Simulation summary

With r2SCAN+U shifted to the HSE06 gap, we obtain for AgCrMo$_{2}$O$_{8}$ (P-3m1) a long-wavelength limit of the optical refractive index n$_{∞}$ of 2.07, an optical dielectric constant of 4.27, a refractive index at 589 nm of 2.13, a long-wavelength Δn of 0.001, an optical birefringence at 589 nm of 0.014 and a ν$_{d}$ of 23.
Calculations on Ba$_{2}$H$_{2}$Se (P-3m1) with r2SCAN+rVV10 yield an electron effective mass of 0.69 m0.
With r2SCAN shifted to the HSE06 gap, we obtain for HgZnS$_{2}$ (P3m1) an ordinary-ray index of refraction at a wavelength of 589 nm of 2.61 and a n$_{c}$(589 nm) of 2.93.
Calculations on CrP$_{2}$O$_{6}$ (C2/c) with r2SCAN+U yield a Néel point of 16 K, a T$_{ord}$ (mean field) of 50 K, a Weiss temperature of -49 K, a magnon bandwidth W of 6.6 meV, a maximum magnon velocity v$_{max}$ of 2.3 km s⁻¹ and a magnon velocity (minimum) of 1.1 km s⁻¹.
With r2SCAN meta-GGA, we obtain for Y$_{2}$Pt$_{2}$Ga (Immm) a 4p orbital population per Ga atom (occupied states) of 2.5 and a centroid of the occupied Ga 4p PDOS (E$_{F}$ = 0) of -2.90 eV.
With r2SCAN meta-GGA, we obtain for Sr$_{2}$Au$_{9}$Bi (R-3m) a shortest Au–Au distance of 2.81 angstrom, a nearest-neighbour Sr–Au distance of 3.19 angstrom and a nearest-neighbour Au–Bi distance of 3.31 angstrom.
Calculations on Y$_{3}$Zr$_{3}$TaN$_{8}$ (R-3m) with r2SCAN meta-GGA yield a D(E$_{F}$) of 0.16 per eV per atom.
With r2SCAN meta-GGA, we obtain for BaNi$_{6}$Ga$_{12}$ (R-3m) an absolute value of the nuclear quadrupole coupling constant of nickel of 4.23 MHz and a highest ν$_{NQR}$(Ni) of 2.29 MHz.
Calculations on Ag8In2Al (C2/m) with r2SCAN meta-GGA yield a L* of 87, an a* (CIELAB colour) of 1, a CIELAB yellow-blue coordinate b* of 9 and a C* (CIELAB color) of 9.
With r2SCAN+rVV10 shifted to the HSE06 gap, we obtain for Gd$_{3}$BiO$_{4}$I$_{4}$ (Amm2) a RI at 589 nm (along a) of 2.40, an index of refraction along b at a wavelength of 589 nm of 2.40 and a n$_{c}$(589 nm) of 2.25.
Calculations on K$_{4}$Rh$_{3}$IrSe$_{8}$ (R-3m) with r2SCAN meta-GGA yield a nearest-neighbour Ir–Se distance of 2.53 angstrom, a nearest-neighbour Rh–Se distance of 2.53 angstrom and a nearest-neighbour K–Se distance of 3.23 angstrom.
Calculations on Y$_{3}$Ni$_{7}$P$_{4}$ (C2/m) with r2SCAN meta-GGA yield a heat of formation of -0.9 eV atom⁻¹.
With HSE06 hybrid DFT, we obtain for K$_{2}$PdH$_{2}$F$_{8}$ (P2$_{1}$/c) a calculated minimum direct band gap of 4.28 eV and a calculated band gap with SOC of 4.22 eV.
With r2SCAN meta-GGA, we obtain for Hf$_{2}$Ni$_{3}$Si$_{4}$ (Cmce) a bare intraband plasma frequency ħω_p of 3.19 eV, a smallest principal value of unscreened ħω_p of 2.41 eV, a lowest-energy plasmon of 20.20 eV, a fraction of incident sunlight absorbed by an opaque specimen of 47 %, a visible transmittance T$_{vis}$ at a film thickness of 10 nm of 26 % and a width of the hyperbolic region of 0.00 eV.
With r2SCAN meta-GGA, we obtain for SrMgGaSn2 (I-4m2) a ρλ product along the least favorable axis of 29.6 ×10⁻¹⁶ Ω m².
Calculations on vacancy-ordered double perovskite Rb$_{2}$PdCl$_{6}$ with r2SCAN+rVV10 yield a Bader volume averaged over Rb sites of 26.0 Å³, a Bader volume averaged over Pd sites of 12.5 Å³ and a Bader volume averaged over Cl sites of 28.3 Å³.